DFT results

Q: What does HSE06@PBE give for ZnTe in F-43m (at 4 GPa)?
A: The calculated Eg is 2.58 eV.
As measured, ZnTe (F-43m) at ambient pressure has a band gap of 2.26 eV (298 K).